With r²SCAN+SOC, we obtain for VMn2As (space group Fm-3m, No. 225) a density of states within about 0.4 eV of the Fermi level of 0.352 states/eV per atom.
Calculations on Ta3Pt4 (space group I4/mmm) with HSE06 yield a theoretical band gap of 0.00 eV.
With r²SCAN+D3(BJ), we obtain for an isolated sheet of HfZrTaS6 (space group Cm, No. 8) (1L) an energy of formation of -1.55 eV/atom.
With r2SCAN, we obtain for the He_i^0 defect in NiCu3 (space group C2/m, No. 12) (supercell of 32 atoms, under copper-rich conditions) a defect formation energy of 4.31 eV.
With r2SCAN, we obtain for a (110) slab of Rb2TeSe2 (space group Cmc2_1, No. 36) (12.7-Å-thick slab) an electron affinity of 2.75 eV.
Calculations on La2Y2Al3Ga (space group P-4m2, No. 115) with PET-OMAD-S (machine-learned potential) yield a transverse speed of sound in a polycrystal of 2.079 km/s and an elastic Debye temperature of 239.9 K.
Calculations on the (010) surface of ZrIr6Al5 (space group Cmmm) (12.5 Å film) with SCAN+rVV10 (remark: doubtful: it includes the strain energy of another functional's geometry) yield a surface energy of 2.90 J/m2.
Calculations on Ra2ZnTeO6 (space group Fm-3m, No. 225) with PBEsol yield a theoretical widest gap near the Fermi level of 0.447 eV and a theoretical gap between filled and empty levels of 0.447 eV.
With SOGGA, we obtain for the Ba_Ca defect (20-fold site) in Ca3PtNi8 (space group R-3m, No. 166) (1 out of 9) (remark: doubtful: it includes the strain energy of another functional's geometry) a substitution energy of 0.99 eV.
With HSE06, we obtain for the (10-10) surface of NiAs-type CoS (space group P63/mmc) (14.3 Å film) (remark: doubtful: it includes the strain energy of another functional's geometry) a surface energy of 0.61 J/m2.
With HLE16, we obtain for the Ir_Ta defect in B-Ta2O5 (space group C2/c, No. 15) (1 out of 8) a net spin moment of the cell of 2.001 μB and a largest spin moment on one atom of 0.932 μB.
With r2SCAN, we obtain for a neutral Mo vacancy in HfTiMoPd (space group P4mm) (32-atom cell, from the pure elements) a defect formation energy of 2.31 eV.
With WC, we obtain for the Al_Hg defect in cinnabar-type HgTe (1 out of 12) (remark: doubtful: it includes the strain energy of another functional's geometry) a substitution energy of -0.22 eV.
With HSEsol, we obtain for a (110) slab of Rb2NaNiF6 (space group Fm-3m, No. 225) (5.9-Å-thick slab) a largest spin moment on one atom of 0.876 μB.
Calculations on the Bi_Ge defect (next to 5 Ge, 2 Ta and 3 W) in Ta2WGe6 (space group C222, No. 21) (1 out of 24) with HSE06 yield a density of states within about 0.4 eV of the Fermi level of 0.265 states/eV per atom.
Calculations on a neutral Al vacancy (site 1 of 3) in Ga4Al3N5P2 (space group Cm) (28-atom cell, from the pure elements) with r2SCAN yield a defect formation energy of 3.97 eV.
With r2SCAN, we obtain for a (001) slab of CaBi2O4 (space group C2/m, No. 12) (18.3-Å-thick slab) an ionization energy of 5.81 eV.
With PBEsol, we obtain for the V_Cu^0 defect in GdAgCu4 (space group F-43m, No. 216) (24-atom supercell, referenced to the pure elements) a defect formation energy of 1.13 eV.
Calculations on a neutral H vacancy in AgHS (space group C2/m) (24-atom cell, from the pure elements) with r2SCAN yield a defect formation energy of 0.96 eV.
With HISS, we obtain for a (11-20) slab of La2AsSb (space group P6_3/mmc, No. 194) (8.8-Å-thick slab) (remark: doubtful: this k-mesh is coarse for a metal) an electron affinity of 3.15 eV.
With r2SCAN, we obtain for Ta2Au (space group P4/nmm, No. 129) a density of states within about 0.4 eV of the Fermi level of 0.646 states/eV per atom.
Calculations on Cu2As2ClF9 (space group P1, No. 1) (small pair separation) with r²SCAN+D3(BJ) (remark: not the ground state) yield a net spin moment of the cell of 4 μB, a largest spin moment on one atom of 0.792 μB and an interaction energy of the pair (negative for attraction) of 0.002 eV.
With vdW-DF-cx, we obtain for Ca5Ir3S6O6 (space group P-62m, No. 189) (remark: doubtful: it includes the strain energy of another functional's geometry) an energy of formation of -1.48 eV/atom.
With HISS, we obtain for a (11-20)-oriented film of K2CuCoH6 (about 11 Å thick, orientation given in the ordered crystal's axes, with fluorine in place of the outermost hydrogen) a theoretical smallest direct gap of 2.759 eV.
Calculations on the Ag_Mg defect in Ba2MgAl7 (space group P-4m2, No. 115) (1 out of 4) with r²SCAN+SOC yield a substitution energy of -0.07 eV.
With MACE-MPA-0 (machine-learned potential), we obtain for the V_Sn^0 defect in Tl2Sn2S3 (space group C2/c, No. 15) (28-atom supercell, referenced to the pure elements) a defect formation energy of 1.36 eV.
Calculations on CoCu6Al (space group R-3m, No. 166) with EAM (force field) yield a lowest optical phonon at the zone centre (negative if imaginary) of 87.49 cm⁻¹.
Calculations on Y5Rh2Pd (space group Fmmm, No. 69) with MVS yield a density of states within about 0.4 eV of the Fermi level of 0.812 states/eV per atom.
Calculations on the Ag_Cd defect in γ-H2CdO2 (1 out of 6) with r2SCAN yield a lattice constant a of 6.593 Å, a lattice constant b of 10.16 Å, a lattice constant c of 3.397 Å and a change in volume per atom of -0.607 %.
With HSE06, we obtain for the As_Se defect in MgAl2Se4 (space group P-42m, No. 111) (1 out of 16) a lattice constant a of 5.457 Å, a lattice constant c of 6.004 Å, a mean distance from the doped site to its 3 nearest neighbours of 2.490 Å and a change in volume per atom of 0.710 %.
Calculations on the (100) surface of V4N3 (space group I4/mmm) (8.1 Å film) with PBEsol yield a theoretical band gap of 0.00 eV.
With PET-OMat-S (machine-learned potential), we obtain for HfZrTi2N4 (space group R-3m) a shear modulus (Hill average) of 142.1 GPa, a Young's modulus (Hill average) of 358.2 GPa, an elastic constant C11 of 425.9 GPa, an elastic constant C12 of 147.1 GPa, an elastic constant C13 of 171.0 GPa and an elastic constant C33 of 412.4 GPa.